Calculated properties

1. La12Co5Au (C2/m): r2SCAN net moment 0.00 μB/atom
2. La2Mg4CoCu (Amm2): r2SCAN net moment 0.00 μB/atom
3. Am2YO6 (Immm): r2SCAN net moment 1.00 μB/atom
4. ordered ScIn0.8Al0.2 (P4/mmm): r2SCAN net moment 0.00 μB/atom
5. V2Bi5O12 (C2): r2SCAN+U net moment 0.00 μB/atom
6. Gd3LiS4 (Pm-3m): r2SCAN net moment 0.00 μB/atom
7. K2SrNpF8 (Pmmm): r2SCAN+U net moment 0.25 μB/atom
8. NpCd2CuO6 (C2/m): r2SCAN+U net moment 0.00 μB/atom
9. RbPd2F5 (Imma): r2SCAN net moment 0.00 μB/atom
10. CuNi2Ba (R3m): r2SCAN net moment 0.14 μB/atom
11. MnRh2Si (P4/mmm): r2SCAN net moment 1.23 μB/atom
12. Fe5La2B4 (C2/m): r2SCAN net moment 0.92 μB/atom
13. Pd2GdO4 (I4_1/a): r2SCAN net moment 0.00 μB/atom
14. Fe5MnSc2B2 (P4/mbm): r2SCAN net moment 1.19 μB/atom
15. VZnTl2F6 (Fm-3m): r2SCAN+U net moment 0.30 μB/atom
16. MoLa3O7 (Cmcm): r2SCAN+U net moment 0.00 μB/atom
17. BaMg2MnH8 (P42/mmc): r2SCAN net moment 0.00 μB/atom
18. Sc10Ge3Bi3 (P-62m): r2SCAN net moment 0.00 μB/atom
19. PtIrNiHf (Pmmm): r2SCAN net moment 0.17 μB/atom
20. FeRh6Pt (P4/mmm): r2SCAN net moment 0.00 μB/atom
21. PuU2LiS4 (P2/m): r2SCAN net moment 0.00 μB/atom
22. NiMg6CaO8 (P4/mmm): r2SCAN+U net moment 0.00 μB/atom
23. LaGd2Mg3Pd2Au (Amm2): r2SCAN net moment 0.00 μB/atom
24. Zn5Co6Ge (P2/m): r2SCAN net moment 0.76 μB/atom
25. RuBiYO6 (P-31c): r2SCAN net moment 0.23 μB/atom
26. Li5Ce3S8 (R-3m): r2SCAN net moment 0.06 μB/atom
27. Ga3MnCa2 (Cmcm): r2SCAN net moment 0.00 μB/atom
28. Pt3MnO6 (Cmmm): r2SCAN+U net moment 0.00 μB/atom
29. Ag5Pd6V (Cmmm): r2SCAN net moment 0.00 μB/atom
30. NbZnF6 (C2/m): r2SCAN net moment 0.12 μB/atom
31. LiCuF5 (C2/c): r2SCAN net moment 0.00 μB/atom
32. AlIrCoMg (F-43m): r2SCAN net moment 0.00 μB/atom